RPBE//r²SCAN+rVV10 gives a neutral O atom on N's site in bare InN(101̄0) (1.61 nm² cell) (remark: r2SCAN+rVV10 missed its lab check) an E_seg(6→surface), negative = favourable of -0.66 eV, a segregation energy from the sixth atomic layer to the second atomic layer, negative if favourable of 0.14 eV, a total-energy difference E_3rd layer − E_6th layer of -0.24 eV and a segregation energy from layer 6 to layer 4, negative if favorable of 0.00 eV.

RPBE//r²SCAN+rVV10 predicts that a neutral Zn atom on Al's site in bare AlN(101̄0) (1.23 nm² cell) (remark: r2SCAN+rVV10 missed its lab check; a carrier lies partly on the slab's underside) has an E_seg(6→surface), negative = favourable of -1.47 eV, a segregation energy from the sixth atomic layer to the second atomic layer, negative if favourable of -0.07 eV, a total-energy difference E_3rd layer − E_6th layer of -0.42 eV and a segregation energy from layer 6 to layer 4, negative if favorable of -0.16 eV.

rev-vdW-DF2//r²SCAN+rVV10 gives a neutral In atom on Si's site in Cl-covered Si(110) (1.25 nm² cell) (remark: r2SCAN+rVV10 missed its lab check; includes the strain of a crowded layer) an E_seg(6→surface), negative = favourable of -0.25 eV, a segregation energy from the sixth atomic layer to the second atomic layer, negative if favourable of -0.10 eV, a total-energy difference E_3rd layer − E_6th layer of -0.10 eV, a segregation energy from layer 6 to layer 4, negative if favorable of -0.07 eV and a segregation energy from the sixth atomic layer to the top atomic layer, with that site's Cl gone to the gas as ½ Cl2 (negative if favourable) of 0.83 eV.

rev-vdW-DF2//r²SCAN+rVV10 predicts that a neutral C atom on N's site in bare GaN(101̄0) (1.32 nm² cell) (remark: r2SCAN+rVV10 missed its lab check) has an E_seg(6→surface), negative = favourable of -0.55 eV, a segregation energy from the sixth atomic layer to the second atomic layer, negative if favourable of -0.57 eV, a total-energy difference E_3rd layer − E_6th layer of -0.28 eV and a segregation energy from layer 6 to layer 4, negative if favorable of -0.14 eV.

HSE06-D3(BJ)//r²SCAN+rVV10 predicts that a neutral S atom on Si's site in H-covered Si(110) (1.25 nm² cell) (remark: r2SCAN+rVV10 missed its lab check; includes a rearrangement of the surface) has an E_seg(6→surface), negative = favourable of -0.70 eV.

rev-vdW-DF2//r²SCAN+rVV10 gives a neutral Al atom on Ge's site in hydrogen-passivated germanium (110) surface (1.36 nm² cell) (remark: r2SCAN+rVV10 missed its lab check) an E_seg(6→surface), negative = favourable of 0.08 eV, a segregation energy from the sixth atomic layer to the second atomic layer, negative if favourable of 0.06 eV, a total-energy difference E_3rd layer − E_6th layer of 0.03 eV, a segregation energy from layer 6 to layer 4, negative if favorable of 0.00 eV and a segregation energy from the sixth atomic layer to the top atomic layer, with that site's H gone to the gas as ½ H2 (negative if favourable) of 0.27 eV.

HSE06-D3(BJ)//r²SCAN+rVV10 gives a neutral Sb atom on As's site in bare GaAs(110) (1.35 nm² cell) (remark: r2SCAN+rVV10 missed its lab check) an E_seg(6→surface), negative = favourable of -0.32 eV, a segregation energy from the sixth atomic layer to the second atomic layer, negative if favourable of -0.04 eV, a total-energy difference E_3rd layer − E_6th layer of -0.07 eV and a segregation energy from layer 6 to layer 4, negative if favorable of -0.02 eV.

RPBE//r²SCAN+rVV10 predicts that a neutral In atom on Ga's site in bare GaN(101̄0) (1.32 nm² cell) (remark: r2SCAN+rVV10 missed its lab check) has an E_seg(6→surface), negative = favourable of -0.33 eV, a segregation energy from the sixth atomic layer to the second atomic layer, negative if favourable of -0.01 eV, a total-energy difference E_3rd layer − E_6th layer of -0.12 eV and a segregation energy from layer 6 to layer 4, negative if favorable of -0.01 eV.

r²SCAN+rVV10 predicts that a neutral In atom on Al's site in clean AlN(10-10) (1.23 nm² cell) (remark: this method missed its lab check) has an E_seg(6→surface), negative = favourable of -0.73 eV, a segregation energy from the sixth atomic layer to the second atomic layer, negative if favourable of 0.06 eV, a total-energy difference E_3rd layer − E_6th layer of -0.18 eV and a segregation energy from layer 6 to layer 4, negative if favorable of -0.02 eV.

RPBE//r²SCAN+rVV10 gives a neutral Ge atom on Si's site in Cl-covered Si(110) (1.25 nm² cell) (remark: r2SCAN+rVV10 missed its lab check; includes the strain of a crowded layer) an E_seg(6→surface), negative = favourable of 0.34 eV, a segregation energy from the sixth atomic layer to the second atomic layer, negative if favourable of 0.02 eV, a total-energy difference E_3rd layer − E_6th layer of 0.01 eV and a segregation energy from layer 6 to layer 4, negative if favorable of 0.00 eV.

HSE06-D3(BJ)//r²SCAN+rVV10 gives a neutral C atom on N's site in clean InN(10-10) (1.61 nm² cell) (remark: r2SCAN+rVV10 missed its lab check) an E_seg(6→surface), negative = favourable of -0.84 eV, a segregation energy from the sixth atomic layer to the second atomic layer, negative if favourable of -0.45 eV, a total-energy difference E_3rd layer − E_6th layer of -0.33 eV and a segregation energy from layer 6 to layer 4, negative if favorable of -0.05 eV.

rev-vdW-DF2//r²SCAN+rVV10 predicts that a neutral C atom on As's site in clean GaAs(110) (1.35 nm² cell) (remark: r2SCAN+rVV10 missed its lab check) has an E_seg(6→surface), negative = favourable of 0.53 eV, a segregation energy from the sixth atomic layer to the second atomic layer, negative if favourable of -0.07 eV, a total-energy difference E_3rd layer − E_6th layer of 0.13 eV and a segregation energy from layer 6 to layer 4, negative if favorable of -0.03 eV.

RPBE//r²SCAN+rVV10 gives a neutral Sn atom on Si's site in H:Si(110) surface (1.25 nm² cell) (remark: r2SCAN+rVV10 missed its lab check) a segregation energy from the sixth atomic layer to the top atomic layer (negative if favourable) of 0.04 eV, a segregation energy from the sixth atomic layer to the second atomic layer (negative if favourable) of -0.10 eV, a segregation energy from the sixth atomic layer to the third atomic layer (negative if favourable) of -0.02 eV and a segregation energy from the sixth atomic layer to the fourth atomic layer (negative if favourable) of -0.01 eV.

r²SCAN+rVV10 gives a neutral Al atom on Ga's site in clean GaN(10-10), strained by −3.0% in its plane (1.24 nm² cell) (remark: this method missed its lab check) an E_seg(6→surface), negative = favourable of 0.36 eV, a segregation energy from the sixth atomic layer to the second atomic layer, negative if favourable of -0.07 eV, a total-energy difference E_3rd layer − E_6th layer of 0.03 eV and a segregation energy from layer 6 to layer 4, negative if favorable of 0.01 eV.

HSE06-D3(BJ)//r²SCAN+rVV10 predicts that a neutral Zn atom on In's site in clean mixed-dimer InP(001)-(2×4) surface (2.77 nm² cell) (remark: r2SCAN+rVV10 missed its lab check) has an E_seg(6→surface), negative = favourable of 0.02 eV, a segregation energy from the sixth atomic layer to the second atomic layer (a fourfold site next to two cations) (negative if favourable) of -0.09 eV, a segregation energy from the sixth atomic layer to the second atomic layer (a threefold site next to one cation) (negative if favourable) of -0.31 eV and a segregation energy from layer 6 to layer 4, negative if favorable of -0.14 eV.

HSE06-D3(BJ)//r²SCAN+rVV10 predicts that a neutral Sb atom on Si's site in chlorine-passivated silicon (110) surface (1.25 nm² cell) (remark: r2SCAN+rVV10 missed its lab check; includes the strain of a crowded layer; its electronic state is in doubt) has an E_seg(6→surface), negative = favourable of 0.17 eV, a segregation energy from the sixth atomic layer to the second atomic layer, negative if favourable of 0.20 eV, a total-energy difference E_3rd layer − E_6th layer of 0.09 eV, a segregation energy from layer 6 to layer 4, negative if favorable of 0.02 eV and a segregation energy from the sixth atomic layer to the top atomic layer, with that site's Cl gone to the gas as ½ Cl2 (negative if favourable) of 0.26 eV.